Simulation summary

Crystal, Space group, Case, Functional, Remark, Result
oxidative addition reaction Pt(CH2CHCH2)2 + HBr → PtH(CH2CHCH2)2Br in the gas phase, -, -, transition-state theory with Eckart tunneling on PW6B95-D3(BJ)//ωB97X-D3(BJ), the same calculation in ωB97M-V missed its lab check on rates; may be far slower at low pressure, log10(k_∞/cm³ molecule⁻¹ s⁻¹) at 100 °C -21.1; log10(k_∞/cm³ molecule⁻¹ s⁻¹) at 200 °C -19.4; log10(k_∞/cm³ molecule⁻¹ s⁻¹) at 300 °C -18.2; log10(k_∞/cm³ molecule⁻¹ s⁻¹) at 400 °C -17.4
Nb diffusion in bulk Mo, -, -, r2SCAN, this method missed its lab check, "relative energy of substitutional Nb, referenced to the most stable Nb state there 0.00 eV; ΔE(Nb_Mo–V_Mo) vs. the lowest-energy Nb configuration there 3.05 eV"
CH3CH2I* dissociation to C2H5* + I* on Cl/Ir(111) with 7.8 Cl atoms/nm², -, A = 1.03 nm², RPBE//rev-vdW-DF2, "not checked against measurements; the layer rearranges into a higher form than its reference, and a lower one may exist; the search may have missed a lower arrangement of the layer", reaction energy for separately adsorbed reactants and products 0.36 eV
"rearranged form of amorphous HfO2 with F, then modified (added HF: 0.8 per nm²)", -, "recoil ejection of OH from the surface, single trajectory, recoil energy 11.13 eV, whole OH group kicked along the outward surface normal, 2 O–Hf bonds to the surface, group's O atom 2.52 Å below the topmost atom, 1.19 nm² cell, 0 K", r2SCAN molecular dynamics, a learned potential made the glass, height gain of the OH after 50.85 fs 3.51 angstrom; height gain of the OH after 64.22 fs 4.03 angstrom
tungsten (W), Pm-3n, "tantalum diffusion by exchange with a vacancy, W-site substitutional–vacancy pair, vacancy also on the W site", RPBE on r2SCAN geometries, not checked against measurements, "activation energy for migration in the [100] direction 3.06 eV; upper bound on the migration barrier for three-dimensional diffusion 3.16 eV; energy of the highest solute–vacancy exchange transition state above the lowest-energy solute–vacancy pair 1.08 eV; vacancy–solute binding energy, positive for attraction 0.13 eV"
bare GaAs (110) substrate, -, "surface Ga atom (bonded to 3 As, and to N of the adsorbate; 0.3 Å below the adsorbate-free surface's top heavy atom; one of 2 alike) beside intact adsorbed Ti(NMe2)4, areal coverage of 0.74 per square nanometer", HSE06 ΔSCF on r2SCAN+rVV10 geometries, "its lab check passed, but had no case like this; its calibration, in a metal, may not carry over", "E_B(Ga 2p3/2) (adsorbate-free surface E_vac = 0, calibrated to one experimental line) 1121.78 eV"
amorphous In-Zn-O with In:Zn = 1:2, -, "In atom (bonded to 5 O; 2.42 Å from the defect) at an O vacancy with one H 3.9 Å away (charge -1; as H on metal; the missing O was bonded to 1 In and 3 Zn; the metals nearest to the vacant site are In at 1.7 Å, Zn at 1.8 Å, In at 2.4 Å, In at 2.5 Å and Zn at 3.2 Å)", LAK on r2SCAN geometries, "such values missed their lab check, which had only other elements; a learned potential made the glass; it may ionize in a larger cell; metals trap two of the electrons, and in HSE06 such forms are almost never as stable as charge +1; includes a lasting rearrangement of the glass; the sign means little, as η is near 1", C_Q (e²qQ/h) of ¹¹⁵In -135 MHz
W diffusion along the Σ7 (0001) twist grain boundary in hcp Ru, -, -, PBEsol, the same calculation in r2SCAN missed its lab check, energy change on segregation from the lowest-energy site in bulk Ru (negative if energetically favourable) -0.14 eV
Co interstitial in a-Zn2SiO4, -, "charge +1, Fermi level at the gap centre, ⟨lowest-energy site⟩ averaged over the simulation cells", DD-PBE0 on r2SCAN geometries, not checked against measurements; a learned potential made the glass; charge or spin leaves the guest in some cells; an electronic state is unsure, solution energy with a gas-phase Co atom as reference -3.80 eV
amorphous phase of In-Ga-Zn-O with 2:3:1 cation stoichiometry, -, "O atom (bonded to 1 In, 1 Ga and 1 Zn at 1.84 to 2.07 Å), undefected host, quenched structure no. 8", HSE06 on r2SCAN geometries, such values missed their lab check; a learned potential made the glass, nuclear quadrupole coupling constant C_Q of ¹⁷O 5.86 MHz
interstitial H near the interface of Si4O5N2 on Si(001), -, "1.3 Å into the Si from interface 1, bonded to 1 N at charge +1, bonded to 1 Si at charge -1", TASK, one site in one model; a metastable level in HSE06; its rebonding leaves an atom further out short of a bond; the same calculation in HSE06 missed its lab check, defect level (0/-1) above E_V of silicon 0.29 eV
polar orthorhombic (Pca21) Hf0.75Zr0.25O2 with Ca on 3.12% of the cation sites and compensating vacancies on 1.56% of the O sites, -, "stress-free, one quasi-random Hf23Zr8CaO63 cell, uniform polarization reversal through the tetragonal structure", r2SCAN, not checked against measurements, "polarization switching barrier 57.0 meV per formula unit; energy of the switched state referenced to the as-built state, dopants staying on the same sites 15.7 meV per formula unit; P_sp (half the switching charge along c) 47.8 μC/cm2"
amorphous In-Ga-Zn oxide (In:Ga:Zn = 1:1:4), -, "Ga atom (neighbours O at 1.83, 1.85 and 1.87 Å; H at 1.61 Å; nearest metal Zn at 3.02 Å; 1.61 Å from the defect) at an O vacancy holding one H (charge +1; as H on metal; the missing O was bonded to 2 Ga and 2 Zn; nearest metals Ga at 1.8 Å, Ga at 1.9 Å, Zn at 2.5 Å, Zn at 2.7 Å and Zn at 3.3 Å)", LAK ΔSCF on r2SCAN geometries, "not checked against measurements; a learned potential made the glass; includes a lasting rearrangement of the glass; without the cell's charged background, about 0.2 eV higher per unit of positive charge", "Ga 2p chemical shift in binding energy, referenced to the average of all Ga sites in the defect-free film 0.29 eV"
ruthenium monosilicide (RuSi), Pm-3m, "V_Si–He complex, 8 Ru and 6 Si around the helium atom", r2SCAN+rVV10 on rescaled r2SCAN geometries, not checked against measurements, "binding energy of interstitial helium to the vacancy excluding ZPE (positive for attraction) 4.61 eV; vacancy trap binding energy for the helium interstitial (attraction positive, r2SCAN ZPVE included) 4.64 eV"
4H-silicon carbide, -, "carbon self-interstitial adjacent to titanium replacing silicon (C_i–Ti_Si), 4H polytype, charge -1, spin 1/2, on the quasi-cubic site of Si, about Cs symmetry, nucleus: Ti with 5 C at 1.91 to 2.09 Å, part of the defect, 1.91 Å from the atom with the most spin", DD-PBE0 on HSE06 geometries, "transition-metal guests' couplings missed their lab check; the orbital term is left out, and may be large", "axial component of the ⁴⁷Ti hyperfine tensor, (A∥ − a_iso)/2 2.39 MHz"
S diffusion along the coincidence-site-lattice interface between Cu(111) and Ru(0001), -, "surface cell ratio 13:12, misorientation 16.1°, Ru strain ε1 = -2.7%, ε2 = -2.7%", PBEsol, the same calculation in r2SCAN missed its lab check; an idealized interface, energy change on segregation from the lowest-energy site in bulk Cu (negative if energetically favourable) -0.57 eV
α-quartz SiO2, P3221, "Hf on Si's site next to S on O's site, charge -1, spin 1/2, about C1 symmetry, nucleus: O with 2 Si at 1.59 to 1.64 Å, 3.82 Å from the atom with the most spin", HSE06, this charge is never the stable one, ¹⁷O HFC principal value A_ii (lowest in magnitude) -14.3 MHz; intermediate-magnitude principal value of the ¹⁷O hyperfine tensor -14.5 MHz; ¹⁷O A-tensor eigenvalue of largest magnitude -27.2 MHz; A_iso^core(¹⁷O) 3.01 MHz
"CH2CHC* → CHCHC* + H*, Al/Cu-terminated η2-CuAl(001), axes b < c < a", -, -, harmonic transition-state theory on rev-vdW-DF2, this method missed its lab check on barriers, "log₁₀ of the forward rate constant k_f (s⁻¹) at 200 °C -0.6; log₁₀ of the forward rate constant k_f (s⁻¹) at 300 °C 1.8; log₁₀ of the forward rate constant k_f (s⁻¹) at 400 °C 3.5; log10(k_rev/s⁻¹) at 300 °C, per site at unit coverages 5.7"
gas-phase abstraction Ni(EtCp)2 + CH3 → Ni(cyclo[C(CH2CH2)CHCHCHCH])(EtCp) + CH4, -, -, r2SCAN-D4//ωB97X-D3(BJ), the same calculation in ωB97M-V missed its lab check on transition metals' reaction enthalpies, enthalpy of reaction at 298 K -50.7 kJ/mol
hexagonal gallium nitride, -, "interstitial hydrogen atom adjacent to tin replacing gallium (H_i–Sn_Ga), charge +1, spin 1/2, about Cs symmetry, nucleus: Ga with 4 N at 1.93 to 1.96 Å, 3.23 Å from the atom with the most spin, mean of 2 alike", HSE06, this charge is never the stable one, ⁶⁹Ga quadrupolar coupling constant C_Q -7.63 MHz; EFG asymmetry parameter η 0.89; ∫(ρ↑ − ρ↓) dV over the atom's Voronoi cell 0.001 electrons; atomic s spin population ρ_s (PAW sphere) -0.001 electrons; l = 1 component of the spin population in the atom's PAW sphere -0.001 electrons
transition state of the gas-phase silylation Ir(acac)(cod) + SiHCl3 → Ir(SiCl3)(cod) + Hacac, -, "singlet path, step 1 of 2; Hacac: acetylacetone (enol), acac: acetylacetonate, cod: 1,5-cyclooctadiene", ωB97X-D3(BJ), -, magnitude of ν_imag 99 cm-1; r(Ir–H) for the extra bond linking the two reactants 1.97 angstrom; Ir-H MBO (additional reactant–reactant bond) 0.15; overall charge on the first reactant's atoms by Hirshfeld (stockholder) partitioning -0.01 e
Cl-doped wurtzite CdSe (P6₃mc) with 6.25% of the Se sites replaced by Cl (1.1×10²¹ cm⁻³), -, "neutral dopant repeated periodically, cell clamped at the dopant-free r2SCAN+rVV10 lattice, SO coupling ignored", LAK on r2SCAN geometries, not checked against measurements, E_V(doped) − E_V(undoped) with the host cores aligned -0.056 eV; VBM spectral weight 86 %; Cl character of the VBM 0.3 %; doping-induced conduction band edge shift (aligned at the host cores) -0.169 eV; spectral weight P_Km(k) of the conduction band edge state 97 %; fraction of the conduction band edge state on chlorine 2.4 %
hexagonal lanthanum oxide, -, "cobalt replacing lanthanum (CoLa), charge -1, spin 3/2, about C3v symmetry, nucleus: O with 1 Co at 2.08 Å and 4 La at 2.33 to 3.24 Å, 2.08 Å from the atom with the most spin", r2SCAN on HSE06 geometries, in a test radical the isotropic part was over 25% off the all-electron value, a_iso(¹⁷O) -12.6 MHz; anisotropic ¹⁷O hyperfine coupling constant b (A∥ = a + 2b) -3.07 MHz
Co on the Ni site at the (111) twin boundary in MnP-type NiSi, -, solute concentration at the boundary of 1 atom/1.14 nm², r2SCAN, not checked against measurements; the cut leaves faces that lie above the crystal's plain ones, "Δ(2γ_int) per solute atom in the Rice-Wang model, solute at its most stable site on either fracture surface (negative = embrittling) 0.07 eV; Δ(2γ_int), solute at its most stable site on either fracture surface 0.01 J m⁻²; solute segregation energy to the free surface of NiSi, substitutional bulk reference, most favourable site on either fracture surface (negative favours segregation) 0.13 eV"